First-principles data

Formula & System & Functional & Remark & E$_{IS}$ relative to neutral site + NH$_3$(g) [eV] & Energy of the transition state with respect to the neutral site plus free NH$_3$ [eV] & Formation energy of the final state from the neutral site and gas-phase NH$_3$ [eV] \\
\hline
non-defective Si-O bond near the SiO$_2$-on-4H-SiC interface (polar faces, model 3) & 0.2 Å into the amorphous SiO2 from interface 1, the Si face, (0001), of 4H-SiC against SiO2, total charge 0, reaction: Si-O + NH3 → Si-NH2 + H-O & r²SCAN+rVV10 & one path at one site in one model; the bonds that change differ from those named; not checked against measurements & -0.77 & 1.28 & 0.23 \\